{"formula": "isolated Co⁰–As⁰ atom pair", "case": "lowest electronic state found, relative to the separate atoms", "xc": "scalar-relativistic LDA", "remark": "not checked against measurements", "interatomic potential at 1.2 Å [eV]": 32.36, "interatomic potential at 1.3 Å [eV]": 17.93, "interatomic potential at 1.4 Å [eV]": 9.002, "interatomic potential at 1.5 Å [eV]": 3.461, "interatomic potential at 1.6 Å [eV]": 0.079, "interatomic potential at 1.8 Å [eV]": -2.971}
{"formula": "isolated Nb⁰–Sn⁰ atom pair", "case": "lowest electronic state found, relative to the separate atoms", "xc": "scalar-relativistic r2SCAN", "remark": "not checked against measurements", "interatomic potential at 0.8 Å [eV]": 593.6, "interatomic potential at 0.9 Å [eV]": 365.9, "interatomic potential at 1 Å [eV]": 235.7, "interatomic potential at 1.1 Å [eV]": 156.2, "interatomic potential at 1.2 Å [eV]": 104.9, "interatomic potential at 1.3 Å [eV]": 70.54}
{"formula": "an isolated pair of neutral Al and Ag atoms", "case": "lowest electronic state found, relative to the separate atoms", "xc": "scalar-relativistic CCSD(T)", "remark": "not checked against measurements", "interatomic potential at 0.5 Å [eV]": 1157.8, "interatomic potential at 0.6 Å [eV]": 660.6, "interatomic potential at 0.7 Å [eV]": 403.0, "interatomic potential at 0.8 Å [eV]": 256.2, "interatomic potential at 0.9 Å [eV]": 162.7, "interatomic potential at 1 Å [eV]": 101.4}
{"formula": "an isolated pair of neutral Be and Sc atoms", "case": "lowest electronic state found, relative to the separate atoms", "xc": "scalar-relativistic MP2", "remark": "not checked against measurements", "interatomic potential at 0.07 Å [eV]": 10724.4, "interatomic potential at 0.1 Å [eV]": 6351.8, "interatomic potential at 0.125 Å [eV]": 4478.9, "interatomic potential at 0.15 Å [eV]": 3326.4, "interatomic potential at 0.2 Å [eV]": 2012.3, "interatomic potential at 0.25 Å [eV]": 1295.2}
{"formula": "isolated Mg⁰–Y⁰ atom pair", "case": "lowest electronic state found, relative to the separate atoms", "xc": "scalar-relativistic LDA", "remark": "not checked against measurements", "interatomic potential at 1.1 Å [eV]": 66.93, "interatomic potential at 1.2 Å [eV]": 46.49, "interatomic potential at 1.3 Å [eV]": 32.15, "interatomic potential at 1.4 Å [eV]": 22.44, "interatomic potential at 1.5 Å [eV]": 15.72, "interatomic potential at 1.6 Å [eV]": 11.20}
{"formula": "an isolated pair of neutral Sc and Cu atoms", "case": "lowest electronic state found, relative to the separate atoms", "xc": "scalar-relativistic PBE0", "remark": "not checked against measurements", "interatomic potential at 0.5 Å [eV]": 1098.5, "interatomic potential at 0.6 Å [eV]": 566.4, "interatomic potential at 0.7 Å [eV]": 314.0, "interatomic potential at 0.8 Å [eV]": 186.2, "interatomic potential at 0.9 Å [eV]": 115.2, "interatomic potential at 1 Å [eV]": 72.17}
{"formula": "isolated Al⁰–P⁰ atom pair", "case": "lowest electronic state found, relative to the separate atoms", "xc": "scalar-relativistic r2SCAN", "remark": "not checked against measurements", "interatomic potential at 0.9 Å [eV]": 75.70, "interatomic potential at 1 Å [eV]": 51.31, "interatomic potential at 1.1 Å [eV]": 35.22, "interatomic potential at 1.2 Å [eV]": 23.96, "interatomic potential at 1.3 Å [eV]": 15.76, "interatomic potential at 1.4 Å [eV]": 9.766}
{"formula": "isolated Sb⁰–Lu⁰ atom pair", "case": "lowest electronic state found, relative to the separate atoms", "xc": "scalar-relativistic r2SCAN", "remark": "not checked against measurements", "interatomic potential at 1.5 Å [eV]": 34.93, "interatomic potential at 1.6 Å [eV]": 23.00, "interatomic potential at 1.8 Å [eV]": 9.285, "interatomic potential at 2 Å [eV]": 2.544, "interatomic potential at 2.2 Å [eV]": -0.685, "interatomic potential at 2.4 Å [eV]": -1.991}
{"formula": "isolated N⁰–Ne⁰ atom pair", "case": "lowest electronic state found, relative to the separate atoms", "xc": "scalar-relativistic MP2", "remark": "not checked against measurements", "interatomic potential at 0.3 Å [eV]": 768.8, "interatomic potential at 0.35 Å [eV]": 539.5, "interatomic potential at 0.4 Å [eV]": 382.6, "interatomic potential at 0.45 Å [eV]": 274.5, "interatomic potential at 0.5 Å [eV]": 199.0, "interatomic potential at 0.6 Å [eV]": 108.0}
{"formula": "isolated Be⁰–As⁰ atom pair", "case": "lowest electronic state found, relative to the separate atoms", "xc": "scalar-relativistic LDA", "remark": "not checked against measurements", "interatomic potential at 0.8 Å [eV]": 63.07, "interatomic potential at 0.9 Å [eV]": 40.90, "interatomic potential at 1 Å [eV]": 27.06, "interatomic potential at 1.1 Å [eV]": 17.79, "interatomic potential at 1.2 Å [eV]": 11.35, "interatomic potential at 1.3 Å [eV]": 6.876}
{"formula": "isolated He⁰–Sc⁰ atom pair", "case": "lowest electronic state found, relative to the separate atoms", "xc": "scalar-relativistic LDA", "remark": "not checked against measurements", "interatomic potential at 0.6 Å [eV]": 77.57, "interatomic potential at 0.7 Å [eV]": 49.71, "interatomic potential at 0.8 Å [eV]": 32.97, "interatomic potential at 0.9 Å [eV]": 22.07, "interatomic potential at 1 Å [eV]": 14.64, "interatomic potential at 1.1 Å [eV]": 9.552}
{"formula": "isolated Mo⁰–Cs⁰ atom pair", "case": "lowest electronic state found, relative to the separate atoms", "xc": "scalar-relativistic MP2", "remark": "not checked against measurements", "interatomic potential at 0.8 Å [eV]": 657.2, "interatomic potential at 0.9 Å [eV]": 419.9, "interatomic potential at 1 Å [eV]": 277.5, "interatomic potential at 1.1 Å [eV]": 185.2, "interatomic potential at 1.2 Å [eV]": 124.3, "interatomic potential at 1.3 Å [eV]": 84.28}
{"formula": "an isolated pair of neutral Nb and In atoms", "case": "lowest electronic state found, relative to the separate atoms", "xc": "scalar-relativistic MP2", "remark": "not checked against measurements; less sure, as one determinant describes the pair poorly", "interatomic potential at 1.8 Å [eV]": 8.803}
{"formula": "isolated He⁰–Ir⁰ atom pair", "case": "lowest electronic state found, relative to the separate atoms", "xc": "scalar-relativistic r2SCAN", "remark": "not checked against measurements; lacks spin-orbit coupling, which matters here", "interatomic potential at 0.6 Å [eV]": 140.9, "interatomic potential at 0.7 Å [eV]": 80.91, "interatomic potential at 0.8 Å [eV]": 47.49, "interatomic potential at 0.9 Å [eV]": 27.97, "interatomic potential at 1 Å [eV]": 16.34, "interatomic potential at 1.1 Å [eV]": 9.434}
{"formula": "an isolated pair of neutral As and Ba atoms", "case": "lowest electronic state found, relative to the separate atoms", "xc": "scalar-relativistic PBE0", "remark": "not checked against measurements", "interatomic potential at 0.3 Å [eV]": 10703.5, "interatomic potential at 0.35 Å [eV]": 7274.4, "interatomic potential at 0.4 Å [eV]": 5031.3, "interatomic potential at 0.45 Å [eV]": 3543.2, "interatomic potential at 0.5 Å [eV]": 2583.7, "interatomic potential at 0.6 Å [eV]": 1473.7}
{"formula": "isolated Co⁰–Ge⁰ atom pair", "case": "lowest electronic state found, relative to the separate atoms", "xc": "scalar-relativistic MP2", "remark": "not checked against measurements", "interatomic potential at 0.25 Å [eV]": 9014.1, "interatomic potential at 0.8 Å [eV]": 261.9, "interatomic potential at 0.9 Å [eV]": 157.6, "interatomic potential at 1.1 Å [eV]": 53.85}